* Sc4AgZn3 [P4/mmm], neutral scandium monovacancy (VSc): r2SCAN vacancy-induced change in total magnetic moment 0.00 Bohr magnetons
* TaNi15Si24 [P3m1]: r2SCAN mass density 5.45 g cm⁻³, E_compound − E_competing phases 94 meV/atom, crystal binding energy relative to isolated atoms 5.06 eV/atom, density of states at the Fermi energy 0.27 per eV per atom